Calculated properties

* ordered Mg$_{0.25}$Hg$_{0.75}$Se in Pc, +1% axial strain in the [001] direction: PET-OMAD-S (machine-learned potential) energy relative to the unstrained cell 0.330 meV/atom, uniaxial stress, positive in tension 0.382 GPa
* Cu$_2$Pd$_5$Cr in I4/mmm, at the lattice parameters of CrNi$_5$Cu$_2$: BEEF-vdW magnetic moment 0.32 μB/atom
* MoWS$_3$Te, two-dimensional crystal, +0.8% in-plane biaxial strain: GLLB-SC electron effective mass 0.41 m_e
* Nb$_3$TeBr$_7$ in P3m1, at the lattice parameters of Nb$_3$TeI$_7$: r2SCAN+D3(BJ) mean distance to the nearest neighbour 2.675 Å, mean distance from the Br site to its first shell of neighbours 2.735 Å
* Rb2PbBr4 in C2/m: PBE0 calculated smallest direct gap 4.573 eV
* Mo2FeB2 in P4/mbm, +2.4% biaxial strain in the (110) plane: r2SCAN+SOC density of states within about 0.2 eV of the Fermi level 0.493 states/eV per atom, largest spin moment on one atom 2.334 μB, largest orbital moment on one atom, in size 0.059 μB
* Ni$_2$SrP$_2$ in I4/mmm, under biaxial strain of +2.4% in the (110) plane: r2SCAN calculated band gap 0.00 eV [experiment: unstrained Ni2SrP2 (phase not stated): band gap 0 eV (a metal, no gap)]
* Y2Co5P2 in P4/mmm, +3% biaxial strain in the (001) plane: MGGAC magnetic moment 0.49 μB/atom
* Mn2RuC6P6 in P-31m: HSE12s magnetic moment 0.00 μB/atom
* CO2 in P42/mnm, at 4 GPa: r2SCAN+rVV10 lattice constant a 3.883 Å, lattice constant c 4.432 Å, density 2.187 g/cm³, mean distance to the nearest neighbour 1.158 Å, shortest distance from C to its first shell of neighbours 1.158 Å, longest distance from C to its first shell of neighbours 1.158 Å [experiment: CO2 (cubic, Pa-3) at ambient pressure: density 1.56 g/cm³ (194 K)]
* BeCdGe2P4 in I-4: r2SCAN formation energy -0.21 eV/atom
* Al$_8$Ge in I4/mmm: LDA formation energy 0.04 eV/atom